DFT results

[r2SCAN+D3(BJ)] Y4SeS5 in Cm (remark: doubtful: it includes the strain energy of another functional's geometry): energy of mixing from Y2Se3 and Y2S3 in the C2/m structure = -1.798 meV/atom